## hexagonal SrPdIn [P-62m, no. 189]
r2SCAN results
lowest Γ-point phonon frequency excluding acoustic modes (imaginary reported as negative): 58.23 cm^-1